DFT results

crystal; symmetry; method; G [GPa]; elastic modulus (E) [GPa]
Mg5ZrTa2N8; C2/m; DFT-r2SCAN; 145; 350